DFT results

intermetallic TiAl (space group P4/mmm, No. 123), L10 structure, in shear on (111) along [1-10], other stresses relaxed / r2SCAN (remark: run without spin, though a magnetic state lies lower at the highest stress) / bond distance r_Ti–Al (bond with the largest elongation, shear strain 17.5%) 3.076 Å / bond distance r_Ti–Al (bond with the largest elongation, shear strain 21%) 3.134 Å / bond distance r_Ti–Al (bond with the largest elongation, shear strain 22.8%) 3.165 Å / bond distance r_Ti–Al (bond with the largest elongation, shear strain 24.5%) 3.196 Å